Calculations on a tin atom occupying an aluminum lattice site in rhombohedral perovskite LaAlO3 (in its lowest form at each charge) with hybrid DFT (HSE06) (remark: rough, as the host's stress is far from linear; not checked against measurements) yield a pressure coefficient of the transition level's height above the valence band (+1/-1) of 33 meV/GPa and a pressure coefficient of the transition level's depth below the conduction band (+1/-1) of -42 meV/GPa.
With hybrid DFT (HSE06), we obtain for a tungsten atom occupying an indium lattice site adjacent to a carbon atom occupying an oxygen lattice site in cubic In2O3 (in its lowest form at each charge) (remark: an unsure charge correction; not checked against measurements) a pressure coefficient of the transition level's height above the valence band (+3/+1) of -17 meV/GPa and a pressure coefficient of the transition level's depth below the conduction band (+3/+1) of 54 meV/GPa.